Simulation summary

According to GGA-PBEsol, the (100) Nb₃N surface (Pnma) (film 11.0 angstroms in thickness) has a density of states within about 0.2 eV of the Fermi energy of 0.677 states/eV per atom.